## chalcopyrite ZnSiAs2 (space group I-42d)
r2SCAN+D3(BJ)-ATM results
mean atomic volume: 21.2 Å³ per atom